According to r²SCAN, the rhombohedral Ba2MgB6O12 (0001) surface (space group R-3, No. 148) (outermost layer Ba, subsurface B3O6) has a surface relaxation Δz of the outer Ba atoms (relative to the slab center, outward positive) of -0.46 Å.
According to r²SCAN+U+rVV10, trigonal Mo2SbO8 (space group P-3m1, No. 164) has a monolayer thickness excluding van der Waals radii of 6.93 Å, a monolayer strain on release from the crystal of -0.2 %, an interlayer d-spacing of the bulk of 5.74 Å and a shortest interlayer contact distance d_min of 3.13 Å.
At the r²SCAN+rVV10 with HSE06 band edges level, an As_Ge center in orthorhombic germanium monoxide (space group Pca2_1, No. 29) (remark: further charges may be stable) shows a (+/−) CTL above the VBM of 1.50 eV, a (+/−) CTL below the CBM of 1.21 eV, a (−/3−) CTL above the VBM of 1.56 eV and a (−/3−) CTL below the CBM of 1.15 eV.
According to r²SCAN, the tetragonal Ba2CuWO6 (101) surface (space group I4/mmm, No. 139) (outermost layer half a layer of Cu, subsurface BaO2, from the bulk band edges) has an electron affinity χ of 3.20 eV.